{"compound": "MgCd2Zn3S6", "space_group": "P31m", "system": "(10-10) surface, 5.9 Å film", "method": "hybrid DFT (HSE06)", "surface energy per unit area [J/m2]": 0.4}
{"compound": "LaCa₂SbO₆", "space_group": "P2₁/c, no. 14", "system": "(001) face, film thickness 8.2 Å", "method": "DFT (PBEsol)", "remark": "doubtful: the cells may differ in a second way, such as a distortion that only some of them made, so their differences needn't come from the stated change", "surface energy per unit area [J/m2]": 1.1}
{"compound": "scandium(III) telluride (Sc₂Te₃)", "space_group": "Fddd, no. 70", "system": "(100) face, film thickness 6.1 Å", "method": "hybrid DFT (HSE06)", "surface energy per unit area [J/m2]": 0.7}
{"compound": "MnCr₂V", "space_group": "F4̄3m, no. 216", "system": "(110) face, film thickness 10.0 Å", "method": "DFT (r2SCAN)", "remark": "doubtful: the run may have ended in a false, metastable or unconverged electronic or spin state", "surface energy per unit area [J/m2]": 3.2}
{"compound": "ordered PbSe₀.₇₅Te₀.₂₅", "space_group": "Imm2, no. 44", "system": "(100) face, film thickness 15.5 Å", "method": "DFT-LDA", "remark": "doubtful: it includes the strain energy of another functional's geometry", "surface energy per unit area [J/m2]": 0.2}
{"compound": "ordered Hf₀.₂Ti₀.₈C", "space_group": "I4/m, no. 87", "system": "(100) face, film thickness 10.3 Å", "method": "DFT (PBEsol)", "surface energy per unit area [J/m2]": 2.7}
{"compound": "L12 Pt₃Co", "system": "(111) face, film thickness 11.1 Å", "method": "MEAM (force field)", "surface energy per unit area [J/m2]": 1.9}
{"compound": "La₂C₂O", "space_group": "C2/c, no. 15", "system": "(010) face, film thickness 6.4 Å", "method": "SevenNet-l3i5 (machine-learned potential)", "surface energy per unit area [J/m2]": 0.6}
{"compound": "Ni3Si4", "space_group": "C2/m", "system": "(010) surface, 5.4 Å film", "method": "DFT (PBEsol)", "surface energy per unit area [J/m2]": 2.0}
{"compound": "IrAg2CuAl4", "space_group": "P3m1", "system": "(11-20) surface, 6.3 Å film", "method": "hybrid DFT (HSE06)", "remark": "doubtful: it includes the strain energy of another functional's geometry", "surface energy per unit area [J/m2]": 1.3}
{"compound": "AlFe₅V₄", "space_group": "P4/mmm, no. 123", "system": "(110) face, film thickness 8.0 Å", "method": "DFT (r2SCAN)", "remark": "doubtful", "surface energy per unit area [J/m2]": 2.4}
{"compound": "AgPtRu₂", "space_group": "R3m, no. 160", "system": "(112̄0) face, film thickness 4.1 Å", "method": "PET-OMAD-S (machine-learned potential)", "surface energy per unit area [J/m2]": 2.4}
{"compound": "AlNiTi₂", "space_group": "I4/mmm, no. 139", "system": "(100) face, film thickness 6.2 Å", "method": "hybrid DFT (HSE06)", "remark": "doubtful: it includes the strain energy of another functional's geometry", "surface energy per unit area [J/m2]": 2.0}
{"compound": "Ti2ZnAl", "space_group": "P4/mmm", "system": "(110) surface, 7.9 Å film", "method": "DFT (PBEsol)", "surface energy per unit area [J/m2]": 1.9}
{"compound": "Cu₂Pt₃", "space_group": "R3̄m, no. 166", "system": "(101̄1) face, film thickness 9.4 Å", "method": "N12", "remark": "doubtful: it includes the strain energy of another functional's geometry", "surface energy per unit area [J/m2]": 2.0}
{"compound": "RuPdSrGe₂", "space_group": "I4̄m2, no. 119", "system": "(100) face, film thickness 4.2 Å", "method": "optB88-vdW", "remark": "doubtful: it includes the strain energy of another functional's geometry", "surface energy per unit area [J/m2]": 1.3}
{"compound": "Ni₅Sc₄Ca", "space_group": "P4/mmm, no. 123", "system": "(110) face, film thickness 9.0 Å", "method": "MACE-MPA-0 (machine-learned potential)", "surface energy per unit area [J/m2]": 1.0}
{"compound": "Cu₂GeSeTe₂", "space_group": "Imm2, no. 44", "system": "(100) face, film thickness 8.5 Å", "method": "hybrid DFT (HSE06)", "remark": "doubtful: it includes the strain energy of another functional's geometry", "surface energy per unit area [J/m2]": 0.3}
{"compound": "Ra2MgF6", "space_group": "I4/mmm", "system": "(100) surface, 4.1 Å film", "method": "DFT (PBEsol)", "surface energy per unit area [J/m2]": 0.4}
{"compound": "In2Se", "space_group": "P-3m1", "system": "(10-10) surface, 10.5 Å film", "method": "DFT-LDA", "remark": "doubtful: it includes the strain energy of another functional's geometry", "surface energy per unit area [J/m2]": 0.5}
{"compound": "PdIr₂Y₄", "space_group": "R3̄m, no. 166", "system": "(101̄1) face, film thickness 8.2 Å", "method": "rVV10", "remark": "doubtful: it includes the strain energy of another functional's geometry", "surface energy per unit area [J/m2]": 1.5}
{"compound": "AgLuTe₂", "space_group": "P4̄2₁m, no. 113", "system": "(001) face, film thickness 9.2 Å", "method": "AM05", "remark": "doubtful: it includes the strain energy of another functional's geometry", "surface energy per unit area [J/m2]": 0.3}
{"compound": "CsNaSb", "space_group": "I4/mmm", "system": "(100) surface, 10.9 Å film", "method": "DFT (r2SCAN)", "surface energy per unit area [J/m2]": 0.3}
{"compound": "TlCsTeSe₂", "space_group": "C2/m, no. 12", "system": "(001) face, film thickness 9.0 Å", "method": "hybrid DFT (HSE06)", "remark": "doubtful: it includes the strain energy of another functional's geometry", "surface energy per unit area [J/m2]": 0.0}
{"compound": "Ta₄CN", "space_group": "C2/m, no. 12", "system": "(010) face, film thickness 7.7 Å", "method": "MACE-MPA-0 (machine-learned potential)", "surface energy per unit area [J/m2]": 2.7}
{"compound": "ZnAuPdSc", "space_group": "F4̄3m, no. 216", "system": "(110) face, film thickness 6.8 Å", "method": "HISS+SOC", "remark": "doubtful: it includes the strain energy of another functional's geometry", "surface energy per unit area [J/m2]": 1.2}
{"compound": "HfMn2P2", "space_group": "I4/mmm", "system": "(100) surface, 3.8 Å film", "method": "DFT (r2SCAN)", "surface energy per unit area [J/m2]": 1.1}
{"compound": "In₂B₂PAs₃", "space_group": "Cm, no. 8", "system": "(010) face, film thickness 7.5 Å", "method": "HSE12s", "remark": "doubtful: it includes the strain energy of another functional's geometry", "surface energy per unit area [J/m2]": 0.3}
{"compound": "Pt₈Cr₂V", "space_group": "Immm, no. 71", "system": "(001) face, film thickness 17.3 Å", "method": "DFT-LDA", "remark": "doubtful: it includes the strain energy of another functional's geometry", "surface energy per unit area [J/m2]": 2.7}
{"compound": "ScBN2", "space_group": "P3m1", "system": "(11-20) surface, 4.6 Å film", "method": "DFT-LDA", "remark": "doubtful: it includes the strain energy of another functional's geometry", "surface energy per unit area [J/m2]": 0.1}
{"compound": "MgHfAs2", "space_group": "R-3m", "system": "(11-20) surface, 7.6 Å film", "method": "DFT (PBEsol)", "surface energy per unit area [J/m2]": 1.1}
{"compound": "AuLa₂Ge", "space_group": "Fm3̄m, no. 225", "system": "(110) face, film thickness 7.9 Å", "method": "HISS+SOC", "remark": "doubtful: it includes the strain energy of another functional's geometry", "surface energy per unit area [J/m2]": 0.8}